Computed values

CH2 adsorbed on Mo(110) precovered with 4.5 N(CH3)2 per nm², 1.12 nm² cell
functional: rev-vdW-DF2
remark: the layer rearranges into a higher form than its reference, and a lower one may exist
shortest bond from adsorbate C to surface Mo: 2.17 Å
shortest bond from adsorbate H to surface Mo: 1.92 Å
longest C-H bond length within the adsorbate: 1.19 Å